Computed values

Formula; Symmetry; System; Functional; Remark; Result; experiment
TiV6Mo5; Cmmm; -; PET-OMat-S (machine-learned potential); -; cell volume per atom 15 A^3/atom; -
PtTe2; P63mc; sheet, 1 layer; rVV10; -; ionization potential 4.9 eV; -
InZnNi₄Hf₂; P-3m1; (10-10)-oriented surface, slab thickness = 3.6 Å; optPBE-vdW; doubtful: it includes the strain energy of another functional's geometry; surface energy γ 2.2 J/m2; -
LaB2C2; P4/mbm; -; PET-OMat-S (machine-learned potential); -; formation energy per atom -0.5 eV per atom; -
SnTaSe₂; P6₃/mmc; (11-20)-oriented surface, slab thickness = 5.1 Å; HSE06; -; DOS near E_F (about ±0.2 eV) 0.427 states/eV per atom; -
MoOCl₄; I4; -; HSE06; -; computed bandgap 2.2 eV; -
calcite-type FeBO₃; -; -; PBEsol; -; largest on-site spin moment 3.622 μB; ordered moment 4.7 μB (for Fe, 77 K)
Pt₃Co; R-3m; (11-20)-oriented surface, slab thickness = 5.4 Å; r2SCAN; -; computed bandgap 0.0 eV; -
Pd3NiSe4; P42/m; neutral Ni interstitial, 32-atom cell, from the pure elements; PBEsol; -; energy of formation 0.9 eV; -
Al₂Mo₃NbC₂; P3m1; tin-on-aluminum substitution (SnAl) (next to 6 Al, 3 Mo and 3 Nb), 1-in-8 replacement; vdW-DF; -; DOS near E_F (about ±0.4 eV) 0.583 states/eV per atom; -
Al₂BAs₃; Imm2; (010)-oriented surface, slab thickness = 17.1 Å; HSE06; -; computed bandgap 1.2 eV; -
Zn₂Ca₃Ge₄; C2/m; -; HSE06; -; DOS near E_F (about ±0.2 eV) 0.152 states/eV per atom; -